Crystal	Symmetry	Case	Method	Remark	Result
Mo2Ru4AgAl	R-3m	-	HSE06	-	electronic density of states near the Fermi level (within about 0.2 eV) 0.145 states/eV per atom
TiNbRu3Ga	Amm2	-3% uniaxial strain along [001]	PBEsol	-	electronic density of states near the Fermi level (within about 0.2 eV) 0.222 states/eV per atom; E_strain 11.18 meV atom⁻¹; uniaxial tensile stress (negative in compression) -8.268 GPa
BaSrNi4	Immm	-	PBEsol	doubtful: the average over energy may be far from the value at the Fermi level itself, and can even change the other way	electronic density of states near the Fermi level (within about 0.2 eV) 1.312 states/eV per atom
DySc4	I4/mmm	-	PBEsol	-	electronic density of states near the Fermi level (within about 0.2 eV) 2.700 states/eV per atom; spin polarisation near the Fermi level -36.96 %; highest spin moment of any atom 4.757 μ_B
Mo2W5	R-3m	on the lattice of Ta2W5	HSE06	-	electronic density of states near the Fermi level (within about 0.2 eV) 0.358 states/eV per atom
CaCu2Ga3	P6/mmm	-	GAM	-	electronic density of states near the Fermi level (within about 0.2 eV) 0.264 states/eV per atom
Hf3NbNi2	Fmm2	-	LDA	-	electronic density of states near the Fermi level (within about 0.2 eV) 0.876 states/eV per atom
ZrAlC2	P4/mmm	-	r2SCAN-L	-	electronic density of states near the Fermi level (within about 0.2 eV) 0.637 states/eV per atom; mean Fermi velocity ⟨vF⟩ 4.314 10⁵ m/s
Hf4Zr	I4/m	-	LDA	-	electronic density of states near the Fermi level (within about 0.2 eV) 1.518 states/eV per atom
AgSb2Sn	P4mm	-	HSE06	-	electronic density of states near the Fermi level (within about 0.2 eV) 0.463 states/eV per atom; mean Fermi velocity ⟨vF⟩ 10.15 10⁵ m/s
HfNbBN	R3m	-	LDA	-	electronic density of states near the Fermi level (within about 0.2 eV) 0.371 states/eV per atom; mean Fermi velocity ⟨vF⟩ 5.445 10⁵ m/s; direction-averaged ωp 5.252 eV; Drude plasma frequency for light polarized in the basal plane 5.193 eV; intraband plasma frequency ωp (E ∥ c) 5.370 eV; orientationally averaged ρλ figure of merit 10.43 10⁻¹⁶ Ω m²
Mn5Fe	P-62m	+2.25% shear strain between [11-20] and [1-100]	optB88-vdW	-	electronic density of states near the Fermi level (within about 0.2 eV) 1.294 states/eV per atom
Zr2S	P6_3/mmc	-1.5% uniaxial strain along [0001]	GFN1-xTB (tight binding)	-	electronic density of states near the Fermi level (within about 0.2 eV) 3.771 states/eV per atom; E_strain 1.205 meV atom⁻¹; uniaxial tensile stress (negative in compression) -1.618 GPa
CdNSe3	R-3	-	HSE06+D3(BJ)	-	electronic density of states near the Fermi level (within about 0.2 eV) 0.132 states/eV per atom
Ta5Pt3	Cmmm	-	LDA	-	electronic density of states near the Fermi level (within about 0.2 eV) 0.771 states/eV per atom
FeSi-type PtAl	-	+3.6% uniaxial strain along [111]	r2SCAN	-	electronic density of states near the Fermi level (within about 0.2 eV) 0.200 states/eV per atom; E_strain 11.78 meV atom⁻¹; uniaxial tensile stress (negative in compression) 7.015 GPa
BaPt3P	P4mm	on the lattice of SrPt3P	LDA	-	electronic density of states near the Fermi level (within about 0.2 eV) 0.564 states/eV per atom
TaAl2	P6/mmm	-	r2SCAN	-	electronic density of states near the Fermi level (within about 0.2 eV) 0.692 states/eV per atom; mean Fermi velocity ⟨vF⟩ 3.717 10⁵ m/s
Sc2SnSb	R-3m	-	HSE06	-	electronic density of states near the Fermi level (within about 0.2 eV) 0.354 states/eV per atom; mean Fermi velocity ⟨vF⟩ 6.530 10⁵ m/s
MgLi5	P-62m	-	WC	-	electronic density of states near the Fermi level (within about 0.2 eV) 0.465 states/eV per atom
W2VSi2Ge	Cmmm	-	PBEsol	-	electronic density of states near the Fermi level (within about 0.2 eV) 0.663 states/eV per atom; direction-averaged ωp 6.464 eV; orientationally averaged ρλ figure of merit 7.424 10⁻¹⁶ Ω m²
Ag2ZnPbSe4	I-42m	at 3 GPa	HSE06	-	electronic density of states near the Fermi level (within about 0.2 eV) 0.024 states/eV per atom
BaCuSn	Imm2	-	PBEsol	-	electronic density of states near the Fermi level (within about 0.2 eV) 0.372 states/eV per atom; VRH shear modulus G 24.57 GPa; isotropic Young's modulus in the Voigt–Reuss–Hill (VRH) scheme 61.72 GPa; direction-averaged ωp 2.200 eV; orientationally averaged ρλ figure of merit 43.42 10⁻¹⁶ Ω m²; polycrystalline Poisson's ratio ν (Hill average) 0.256
NiCuAl	Cmcm	-	HSE06	-	electronic density of states near the Fermi level (within about 0.2 eV) 0.214 states/eV per atom